{"formula": "tetragonal Ti-Pd compound Ti3Pd2", "sg": "#123", "xc": "r2SCAN+rVV10", "remark": "doubtful: it includes the strain energy of another functional's geometry", "formation energy from the elements [eV/atom]": -0.45}
{"formula": "PtAl4Si", "sg": "R-3m", "xc": "DFT (r2SCAN)", "calculated E_g [eV]": 0.00}
{"formula": "HfNbInC", "sg": "P-3m1", "case": "(11-20) surface, 6.4 Å film", "xc": "DFT-PBEsol", "WF [eV]": 3.57}
{"formula": "monoclinic Mg2Ge2PAs3", "sg": "#5", "case": "substitutional selenium impurity at the arsenic site (site 1 of 2), 1/12 substitution", "xc": "r2SCAN+D3(BJ)-ATM", "calculated largest energy gap near the Fermi level [eV]": 0.998, "calculated gap between the highest occupied and lowest unoccupied levels [eV]": 0.000}
{"formula": "monoclinic Sc9Hf6As2N10", "sg": "#8", "case": "widely separated impurity pair", "xc": "r2SCAN+SOC", "average DOS within approximately ±0.4 eV of the Fermi level [states/eV per atom]": 0.312}
{"formula": "tetragonal Fe-Pt-Pd-Ni compound Fe5PtPd2Ni2", "sg": "#99", "case": "substitutional lead impurity at the palladium site (site 1 of 2), dopant: Pb, 12.5%", "xc": "DFT-PBEsol", "average DOS within approximately ±0.4 eV of the Fermi level [states/eV per atom]": 0.812, "spin polarization near the Fermi level [%]": -50.19, "total spin magnetic moment of the cell [μB]": 63.3, "maximum atom-resolved spin moment [μB]": 2.861}
{"formula": "orthorhombic Co-Ag-Cu compound CoAg2Cu", "sg": "#25", "case": "substitutional zinc impurity at the copper site, 1/8 substitution", "xc": "DFT (r2SCAN)", "remark": "doubtful: the cells may be in different spin or electronic states, so their differences needn't come from the stated change", "unit cell dimension a [angstrom]": 2.744, "lattice parameter b [angstrom]": 4.511, "unit-cell parameter c [angstrom]": 4.769, "average of the 12 shortest interatomic distances from the doping site [angstrom]": 2.778, "relative change in volume per atom [%]": 1.345}
{"formula": "tetragonal La2Ni3P4 (lanthanum nickel phosphide)", "sg": "#115", "case": "substitutional manganese impurity at the nickel site (site 3 of 3), 1/12 substitution", "xc": "MACE-MPA-0 (machine-learned potential)", "energy of substitution [eV]": 1.07}